According to GGA-PBE, rhombohedral ZnMnCr2O6 (No. 146) has a density of 5.39 g/cm^3, an energy relative to competing phases of 49 meV/atom and an atomization energy per atom of 4.96 eV atom⁻¹. At the r²SCAN level, tetragonal Zn2MnS3 (No. 119) shows a density of 3.87 g/cm^3, an energy relative to competing phases of 6 meV/atom and an atomization energy per atom of 3.53 eV atom⁻¹. At the GGA-PBE level, CsTl2PbCl5 (Cc) (no spin) shows a density of 4.52 g/cm^3 and an atomization energy per atom of 2.94 eV atom⁻¹. Experiment gives Na3AlF6 (P21/c) a density of 3 g/cm³ (cryolite). At the r²SCAN level, monoclinic trisodium hexafluoroaluminate shows a density of 3.02 g/cm^3, an energy relative to competing phases of -34 meV/atom and an atomization energy per atom of 4.61 eV atom⁻¹. According to r²SCAN, cubic TbAu4Cd3 (No. 229) has a density of 13.21 g/cm^3, an energy relative to competing phases of 128 meV/atom and a density of states at the Fermi energy of 0.37 per eV per atom. According to r2SCAN+U+rVV10, monoclinic KMn4O8 (No. 12) has a density of 3.47 g/cm^3 and an energy relative to competing phases of 60 meV/atom. At the r2SCAN+rVV10 level, LiAlGeN2 (P-3m1) shows a density of 3.82 g/cm^3 and an atomization energy per atom of 4.50 eV atom⁻¹. According to r²SCAN, cubic BaCd (No. 221) has a density of 5.45 g/cm^3, an energy relative to competing phases of -27 meV/atom, an atomization energy per atom of 1.90 eV atom⁻¹ and a density of states at the Fermi energy of 0.71 per eV per atom. Measurements on VOF (rutile, P42/mnm) find a density of 4.41 g/cm³ (X-ray density, X-ray cell). At the r2SCAN+rVV10 level, orthorhombic VOF (vanadium(III) oxyfluoride) (No. 31) shows a density of 4.42 g/cm^3, an energy relative to competing phases of -37 meV/atom, an atomization energy per atom of 5.90 eV atom⁻¹ and a density of states at the Fermi energy of 0.09 per eV per atom. According to r²SCAN, hexagonal Au2CuSn (No. 194) has a density of 12.93 g/cm^3, an atomization energy per atom of 3.49 eV atom⁻¹ and a density of states at the Fermi energy of 0.314 per eV per atom. According to r²SCAN, orthorhombic MnFeBeB (No. 26) has a density of 6.17 g/cm^3, an energy relative to competing phases of 68 meV/atom, an atomization energy per atom of 4.72 eV atom⁻¹ and a density of states at the Fermi energy of 0.27 per eV per atom. At the GGA-PBE level, Mg2V4H13 (P2/m) shows a density of 3.63 g/cm^3, an energy relative to competing phases of 46 meV/atom, an atomization energy per atom of 2.99 eV atom⁻¹ and a density of states at the Fermi energy of 0.18 per eV per atom. According to r²SCAN, cubic Ru3Sn (No. 223) has a density of 11.13 g/cm^3, an energy relative to competing phases of 447 meV/atom, an atomization energy per atom of 5.15 eV atom⁻¹ and a density of states at the Fermi energy of 0.89 per eV per atom. Experiment gives Ni2SiO4 (olivine, Pnma) a density of 4.933 g/cm³ (single crystal, 298 K). At the r2SCAN+U level, trigonal Ni2SiO4 (nickel(II) orthosilicate) (No. 147) shows a density of 4.92 g/cm^3. According to r²SCAN, rhombohedral MgVN2 (No. 166) has a density of 4.65 g/cm^3, an energy relative to competing phases of 34 meV/atom, an atomization energy per atom of 5.17 eV atom⁻¹ and a density of states at the Fermi energy of 0.18 per eV per atom. According to GGA-PBE, hexagonal LuTaRu2Ge2 (No. 189) has a density of 11.71 g/cm^3, an energy relative to competing phases of -37 meV/atom, an atomization energy per atom of 6.11 eV atom⁻¹ and a density of states at the Fermi energy of 0.32 per eV per atom. According to r2SCAN+D4, triclinic CH4O2Se (No. 2) has a density of 2.58 g/cm^3 and an energy relative to competing phases of 322 meV/atom. At the r²SCAN level, tetragonal Ti6FeSb (No. 136) shows a density of 5.73 g/cm^3, an energy relative to competing phases of 94 meV/atom, an atomization energy per atom of 4.60 eV atom⁻¹ and a density of states at the Fermi energy of 0.61 per eV per atom. Experimentally, K2HfF6 (C2/c) has a density of 4.76 g/cm³. At the GGA-PBE level, orthorhombic K2HfF6 (potassium fluorohafnate) (No. 63) shows a density of 4.51 g/cm^3, an energy relative to competing phases of 18 meV/atom and an atomization energy per atom of 5.08 eV atom⁻¹. At the r²SCAN level, CaIr4Ge4 (I422) shows a density of 10.91 g/cm^3, an energy relative to competing phases of 271 meV/atom, an atomization energy per atom of 5.41 eV atom⁻¹ and a density of states at the Fermi energy of 0.55 per eV per atom. In experiments on MgH2 (P42/mnm), the density is 1.45 g/cm³ and the cohesive energy is 658.3 kJ/mol (298 K). According to r²SCAN, cubic MgH2 (magnesium dihydride) (No. 224) has a density of 1.17 g/cm^3, an energy relative to competing phases of 168 meV/atom and an atomization energy per atom of 2.22 eV atom⁻¹. According to r2SCAN+D4, Hg2ScBr5 (C2/m) has a density of 5.69 g/cm^3. At the r2SCAN+rVV10 level, rhombohedral NiMn2GeO6 (No. 146) shows a density of 5.76 g/cm^3, an energy relative to competing phases of 27 meV/atom and an atomization energy per atom of 5.17 eV atom⁻¹. According to r2SCAN+rVV10, NaPdI3 (P2/m) has a density of 4.40 g/cm^3 and an atomization energy per atom of 2.63 eV atom⁻¹. According to GGA-PBE, hexagonal GdMgTl (No. 194) has a density of 8.17 g/cm^3, an energy relative to competing phases of 38 meV/atom, an atomization energy per atom of 2.70 eV atom⁻¹ and a density of states at the Fermi energy of 0.67 per eV per atom. Experiment gives Cu3SbS4 (I-42m) a density of 4.66 g/cm³ (famatinite). At the GGA-PBE level, famatinite Cu3SbS4 shows a density of 4.58 g/cm^3, an energy relative to competing phases of -6 meV/atom, an atomization energy per atom of 3.42 eV atom⁻¹ and a density of states at the Fermi energy of 0.288 per eV per atom. According to r²SCAN, rhombohedral Ti5InC4 (No. 160) has a density of 5.46 g/cm^3, an energy relative to competing phases of 130 meV/atom, an atomization energy per atom of 6.42 eV atom⁻¹ and a density of states at the Fermi energy of 0.55 per eV per atom. According to r2SCAN+rVV10, tetragonal Rb5Te3 (No. 87) has a density of 4.03 g/cm^3, an energy relative to competing phases of -19 meV/atom and an atomization energy per atom of 2.63 eV atom⁻¹. At the r²SCAN level, trigonal Rb3Bi3O8 (No. 164) shows a density of 6.08 g/cm^3, an energy relative to competing phases of 117 meV/atom and an atomization energy per atom of 3.48 eV atom⁻¹. According to r2SCAN+D4, trigonal Sb2Te2S (No. 164) has a density of 5.79 g/cm^3 and an energy relative to competing phases of 4 meV/atom. According to r2SCAN+rVV10, triclinic MgSO3·5H2O (No. 1) has a density of 1.73 g/cm^3 and an atomization energy per atom of 3.86 eV atom⁻¹. According to r2SCAN+rVV10, orthorhombic NaAuS (No. 70) has a density of 6.27 g/cm^3, an energy relative to competing phases of -10 meV/atom and an atomization energy per atom of 3.42 eV atom⁻¹.